| Formula | Space group | Theory | Net magnetic moment [μB per atom] |
|---|---|---|---|
| Cs2YF5 | P4/mmm | r2SCAN meta-GGA | 0.00 |
| CsKSn2O3 | Cm | r2SCAN meta-GGA | 0.00 |
| CsBiGe2O6 | Pm | r2SCAN meta-GGA | 0.00 |
| CaB5As | P4mm | r2SCAN meta-GGA | 0.00 |
| CaZn2 | Imma | r2SCAN meta-GGA | 0.00 |
| rhombohedral GeTe | - | optB86b-vdW | 0.00 |
| ICl | Pnma | r²SCAN+D4 | 0.00 |
| MgAl2Se4 | Fd-3m | r²SCAN+rVV10 | 0.00 |